Simulation summary

According to PBE0, LuScGaAlO6 (space group R3) has a theoretical band gap of 6.7 eV.